Simulation summary

Compound & System & Functional & Remark & IR band intensity per simulation cell (electric field along the surface normal) [km/mol] \\
\hline
a-SiO$_2$ surface at a coverage of 4.1 OH/nm² & band of the O-H stretch of weakly hydrogen-bonded OH bonded to Hf and Si (one mode per cell) at the reacting site before the step (O)2HfCl2* + H2O → (O)2HfCl(OH)* + HCl (earlier: HfCl4 binds at O-H and loses Cl as HCl, then the grafted group loses Cl as HCl to another O-H), 1.5 nm² per periodic cell & HSE06-D3(BJ) & not checked against measurements; one small patch, and a learned potential made the glass & 31 \\